Computed values

Task: estimate the LDA result for cubic K2HgTe (potassium mercury telluride) (space group Fm-3m).
Answer: me* 0.31 m_e